Boltzmann equation in PET-MAD, on a structure that the potential relaxed and DFT didn't run on tetragonal AlGaRu (#107), temperature: 300 finished: off-diagonal share of the lattice thermal conductivity at 300 K in an MLIP-based BTE calculation = 0.64 %, proportion of heat-carrying phonon scattering due to 4-phonon interactions at 300 K (Peierls-Boltzmann equation, machine-learning force field) = 7.2 %, κ-weighted median phonon MFP (MLIP, BTE, 300 K) = 25.8 nm, MLIP lattice thermal conductivity in the a direction at 300 K from the phonon BTE = 12.31 W/m-K, lattice thermal conductivity along the b axis at 300 K from the Boltzmann transport equation with a machine-learning potential = 12.31 W/m-K, lattice thermal conductivity along the c axis at 300 K (BTE, MLIP) = 10.36 W/m-K
r²SCAN+U run on hexagonal Mn₄Sr₃BaO₁₂ (#187) finished: G = 79 GPa, Young's modulus E = 199 GPa
r²SCAN+rVV10 run on CaNiCo2O6 (Pnma), (101) surface finished: specific surface energy = 1.59 J m⁻²
r2SCAN run on wurtzite-derived Mg₂PN₃ finished: B_0 = 162 GPa
r²SCAN+U run on monoclinic GaPt₂CuO₆ (#12) finished: formation energy = -1.00 eV atom⁻¹
r²SCAN+rVV10 run on orthorhombic In₅Ge₅Si₅AsP₄ (#31) finished: B_0 = 74 GPa
r²SCAN+U run on tetragonal OsCuNa₂O₆ (#87) finished: total magnetic moment per atom = 0.00 Bohr magnetons per atom
r²SCAN+rVV10 run on (101) triclinic TlCs₂Sb₇ surface (#2) (remark: perhaps lowered by a distortion) finished: specific surface energy = 0.14 J m⁻²
r²SCAN+rVV10 run on Cs2AlBi2 (Pnma) finished: G = 8 GPa, Young's modulus E = 21 GPa
r2SCAN run on PdPtF6 (R-3) finished: B_0 = 43 GPa
r²SCAN+U run on monoclinic WPb₂O₅ (#12) finished: B_0 = 35 GPa
HSE06 run on rhombohedral In₂Sr₂Ba₃Se₆ (#166) finished: theoretical E_g = 1.85 eV
HSE06 run on Cs2SrSiS4 (I-42m) finished: theoretical minimum direct band gap = 3.97 eV, theoretical E_g^SOC = 3.94 eV
r2SCAN run on cubic ScCaO₂ (#227) finished: total magnetic moment per atom = 0.00 Bohr magnetons per atom
r²SCAN+rVV10 run on (201̄) monoclinic Ga₃Se₂S surface (#12) finished: specific surface energy = 0.12 J m⁻²
r2SCAN run on (111) orthorhombic Mo₄Ta₅B₂ surface (#65) finished: electron work function = 4.60 eV
r2SCAN run on orthorhombic TaTiB₂ (#26) finished: formation energy = -0.92 eV atom⁻¹
a learned potential, harmonic, on a structure that the potential relaxed and DFT didn't run on trigonal Nb₂TiTe₆ (#162) finished: lowest Γ-point optical phonon frequency from a machine-learned potential (negative if imaginary) = 74 1/cm, highest zone-centre mode wavenumber from an ML force field neglecting LO/TO splitting = 275 1/cm, lowest cell-doubling zone-boundary phonon frequency (MLIP, imaginary modes shown as negative) = 31 1/cm, MLIP minimum phonon frequency ω_min (negative if imaginary, otherwise 0) = 0 1/cm, phonon ω_max (MLIP) = 280 1/cm, average vibrational frequency calculated with a machine-learned force field = 131 1/cm
r2SCAN run on tetragonal ZrHf₂LiN₄ (#123) finished: reflectance contrast between polarisations at 633 nm = 0 points, mean interband contribution to Im ε between 800 and 2500 nm = 0.1, average C_abs/V of a small sphere in water (λ = 700–1350 nm) = 32.4 μm² per μm³, average C_abs/V of a small sphere in water (λ = 400–700 nm) = 5.9 μm² per μm³
HSE06+D3 run on tetragonal GeSe₂ (#142) finished: theoretical minimum direct band gap = 2.31 eV, theoretical E_g^SOC = 2.17 eV, ρ = 4.93 g cm⁻³, decomposition energy (negative if stable) = 6 meV/atom; vs experiment: GeSe2 (P21/c): band gap 2.5 eV (crystalline); GeSe2 (amorphous): optical gap 2.2 eV (optical absorption), density 4.16 g/cm³ (293 K)
r2SCAN run on VTc (Pm-3m) finished: spectral width of the hyperbolic region = 0.00 eV, CIELAB chroma = 2, CIELAB lightness = 81, a* value = -2, b* (yellowness/blueness) = 0.0, minimum plasma energy over polarizations = 5.47 eV
HSE06 run on monoclinic AuNaO₂ (#12), temperature: 300 finished: lattice contribution to the thermal conductivity at 300 K, maximum over all directions (Boltzmann transport, HSE06) = 39.08 W/m-K, orientation-averaged phonon thermal conductivity at 300 K excluding phonon-isotope scattering (BTE with the HSE06 hybrid functional) = 15.45 W/m-K, 4ph share of the total scattering rate of heat-carrying phonons at 300 K (HSE06 phonon BTE) = 15.6 %, thermal-conductivity-weighted median phonon mean free path at 300 K from HSE06 BTE calculations = 37.8 nm, BTE-calculated a-axis lattice thermal conductivity κ_L at T = 300 K at the HSE06 level = 2.86 W/m-K, lattice thermal conductivity along the b axis at 300 K from the Boltzmann transport equation with HSE06 = 39.08 W/m-K
r2SCAN run on orthorhombic TiOF (#31) (remark: the magnetic order is undecided) finished: total magnetic moment per atom = 0.33 Bohr magnetons per atom
HSE06 run on orthorhombic Pt₃MgO₆ (#65) finished: theoretical E_g = 1.35 eV
PBEsol run on Cu37Ga9Si6 (R3m) finished: theoretical E_g = 0.00 eV
r2SCAN run on hexagonal Ga₂InN₃ (#169) finished: ρ = 6.48 g cm⁻³, decomposition energy (negative if stable) = 29 meV/atom, cohesive energy = 4.16 eV atom⁻¹
r²SCAN+rVV10 run on hexagonal ordered In₀.₅Ga₀.₅Se (#187) finished: total magnetic moment per atom = 0.00 Bohr magnetons per atom
r2SCAN run on orthorhombic Ru₂ScGe₂ (#57) finished: highest zone-centre vibrational wavenumber excluding the longitudinal-optical (LO) shift = 316 1/cm, frequency of the lowest-lying optical mode = 82 1/cm, frequency of Sc vibrating in phase with its periodic images = 199 1/cm
r2SCAN run on tetragonal PtRb₂C₂ (#91) finished: formation energy = -0.14 eV atom⁻¹
r²SCAN+rVV10 run on BaAlON (Pbca) finished: ρ = 5.31 g cm⁻³, decomposition energy (negative if stable) = 110 meV/atom, cohesive energy = 5.55 eV atom⁻¹
r²SCAN+rVV10 run on (601̄) monoclinic Sc₆O₄Se₅ surface (#12) finished: specific surface energy = 0.74 J m⁻²
r2SCAN run on tetragonal RhLi₂ (#140) finished: ρ = 3.97 g cm⁻³, decomposition energy (negative if stable) = 100 meV/atom, cohesive energy = 2.92 eV atom⁻¹, density of states at the Fermi level = 0.25 per eV per atom